Calculated properties

orthorhombic LaAtBr [Cmcm]; r²SCAN+rVV10; n(La 5d) per atom summed over filled states 2.1; n(La 4f) per atom summed over filled states 0.2; occupied La 4f band centre relative to E_F -3.10 eV; n(At 6p) per atom summed over filled states 5.1; occupied At 6p band centre relative to E_F -3.93 eV; n(Br 4p) per atom summed over filled states 5.3
monoclinic diantimony trisulfide [C2/m]; r²SCAN+rVV10 shifted to the HSE06 gap; calculated absorption edge offset above E_g 0.06 eV; E_onset (direct absorption, α = 10/μm) 2.39 eV; direct absorption coefficient at 589 nm 4.2 per μm; η_max of an ideal 0.5 μm thick solar cell (direct transitions only) 25.7 %
orthorhombic AgZn3Ga [Cmcm]; r2SCAN; partial DOS of Ag 4d states at E_F per eV and Ag atom 0.039; partial DOS of Zn 3d states at E_F per eV and Zn atom 0.006; partial DOS of Ga 4s states at E_F per eV and Ga atom 0.057; partial DOS of Ga 4p states at E_F per eV and Ga atom 0.33
Ti5C4N [R-3m]; r2SCAN; shear modulus 206 GPa; elastic modulus 492 GPa; lateral contraction ratio ν 0.20; volumetric mass density 5.00 g/cm^3; B 269 GPa; A_U 0.00
hexagonal Mg6PdGa2 [P-62m]; r2SCAN; ρλ product along the least favorable axis 14.9 ×10⁻¹⁶ Ω m²
rhombohedral Ta2NbFe9 [R-3m]; r2SCAN; μ_0M 1.31 T; Fermi-level spin polarization -25 %
hexagonal NaTi3Bi5 [P6/mmm]; r²SCAN+rVV10; ε″ (interband, 3 eV) 11; ε″ (interband, 5 eV) 7.9
Rb3PuF6 [P21/c]; r²SCAN+U; net spin moment 0.50 μB/atom
tetragonal Ca3Ni4Si4N3 [I4/mmm]; r2SCAN; real part of the relative permittivity at 633 nm 2.1; imaginary part of the relative permittivity at 633 nm 6.9
hexagonal Zr6GaBi2 [P-62m]; r2SCAN; shear modulus 54.0 GPa; elastic modulus 139 GPa; lateral contraction ratio ν 0.28; volumetric mass density 8.36 g/cm^3; B 106 GPa; A_U 0.18
rhombohedral Nb2Be17 [R-3m]; r2SCAN; real part of the relative permittivity at 633 nm 2.0; imaginary part of the relative permittivity at 633 nm 19
rhombohedral TmCo12B6 [R-3m]; r2SCAN; Fermi-level density of states 0.60 per eV per atom
BaCu6Si2 [P4/mmm]; r2SCAN; n(Ba 5p) per atom summed over filled states 6.0; occupied Ba 5p band centre relative to E_F -13.49 eV; n(Cu 3d) per atom summed over filled states 9.8; occupied Cu 3d band centre relative to E_F -3.17 eV; n(Si 3p) per atom summed over filled states 3.6; occupied Si 3p band centre relative to E_F -2.72 eV
tetragonal La2PdGa12 [P4/nbm]; r2SCAN; plasma energy 3.83 eV; r.m.s. Fermi speed 6.69 ×10⁵ m/s; ρλ 25.6 ×10⁻¹⁶ Ω m²; ω_p,min 2.25 eV; largest intraband plasma frequency 4.42 eV; ρλ product along the best axis 20.0 ×10⁻¹⁶ Ω m²
UMn5P3 [Pnma]; r2SCAN; formation enthalpy -0.70 eV atom⁻¹
Mg6Ge2Si [Immm]; r2SCAN; K/G 1.13; longitudinal speed of sound 6.70 km/s; transverse speed of sound 4.27 km/s; Debye sound velocity v_D 4.69 km/s; T_Debye 503 K; amorphous limit of the lattice thermal conductivity 1.1 W/m-K
orthorhombic Rb3InBi2 [Ibam]; r²SCAN+rVV10 shifted to the HSE06 gap; refractive index n along [100] at λ = 589 nm 2.88; b-axis refractive index at 589 nm 2.93; n_c(589 nm) 3.56
tetragonal Y2Pt4AgAl3 [P-4m2]; r2SCAN; plasma energy 4.15 eV; r.m.s. Fermi speed 5.18 ×10⁵ m/s; ρλ 15.8 ×10⁻¹⁶ Ω m²; ω_p,min 3.54 eV; largest intraband plasma frequency 4.42 eV; ρλ product along the best axis 13.5 ×10⁻¹⁶ Ω m²
tetragonal TaV2Co5 [I4/mmm]; r2SCAN; Fermi-level density of states 0.74 per eV per atom
triclinic C36H34O4 [P-1]; r²SCAN+rVV10; nearest-neighbour bond length d(C–H) 1.08 angstrom; nearest-neighbour bond length d(C–O) 1.22 angstrom; smallest carbon–carbon separation d_min 1.37 angstrom
orthorhombic NiPNO5 [Pmn21]; r²SCAN+U+rVV10; effective hole mass for density of states calculations 11 m_e; hole effective density of states (Nv) at 300 K 9e+20 cm^-3; ΔE to next VB (same spin) 0.13 eV
tetragonal ZrPd3Zn2 [P4/mmm]; r2SCAN; ρλ product along the least favorable axis 20.7 ×10⁻¹⁶ Ω m²
orthorhombic Eu3OsO7 [Cmcm]; r2SCAN; magnitude of the spin contribution to the europium magnetic moment in the presence of SOC 6.00 Bohr magnetons; spin contribution to the total magnetic moment with SOC 17.95 μB per formula unit
YRh2Ga [Fm-3m]; r2SCAN; formation enthalpy -0.83 eV atom⁻¹
orthorhombic CaLa2Zn4Si4 [Immm]; r2SCAN; formation enthalpy -0.57 eV atom⁻¹
trigonal LiBaGaF6 [P312]; r2SCAN; cell volume per atom 14.5 Å^3/atom
orthorhombic HgC4N2H4Br2 [Imma]; r²SCAN+rVV10; shear modulus 5.3 GPa; elastic modulus 14.5 GPa; lateral contraction ratio ν 0.36; volumetric mass density 4.01 g/cm^3; B 16.3 GPa; A_U 5.2
orthorhombic NbRuRhPt [Pmmm]; r2SCAN; Fermi-level density of states 0.46 per eV per atom
tetragonal Y2Rh5SiB2 [P4/mbm]; r2SCAN; mean net atomic charge of Y from Bader analysis 1.70 e; mean net atomic charge of Rh from Bader analysis -0.62 e; mean net atomic charge of Si from Bader analysis 0.22 e; mean net atomic charge of B from Bader analysis -0.25 e
orthorhombic Mg3Pd2Ga9 [Immm]; r2SCAN; elastic tensor component C11 134 GPa; elastic tensor component C12 66.1 GPa; elastic tensor component C13 58.1 GPa; elastic tensor component C22 148 GPa; elastic tensor component C23 39.4 GPa; elastic tensor component C33 139 GPa
La2Ni2ZnGa3 [Cmmm]; r2SCAN; Ni quadrupolar coupling constant C_Q (absolute value) 13.9 MHz; position of the highest-frequency peak in the nickel NQR spectrum 7.02 MHz; V_zz at the Zn nucleus -8.31 ×10²¹ V/m²; EFG asymmetry parameter η at the Zn site 0.31; Zn quadrupolar coupling constant C_Q (absolute value) 24.5 MHz; position of the highest-frequency peak in the zinc NQR spectrum 7.22 MHz
monoclinic Mg2Ni2Ge3 [C2/m]; r2SCAN; partial DOS of Ni 3d states at E_F per eV and Ni atom 0.42; partial DOS of Ge 4s states at E_F per eV and Ge atom 0.067; partial DOS of Ge 4p states at E_F per eV and Ge atom 0.31